Simulation summary

When Pd2F5 (P-1) is calculated with r²SCAN, the net spin moment is 0.00 μ_B/atom.